Computed values

ordered PtGe0.5Si0.5 in Pmm2, orthorhombic
functional: PET-OMat-S (machine-learned potential)
formation energy per atom: -0.42 eV/atom

C2N3Zr5 in R-3m, rhombohedral
functional: MS2
remark: doubtful: it includes the strain energy of another functional's geometry
formation energy per atom: -1.54 eV/atom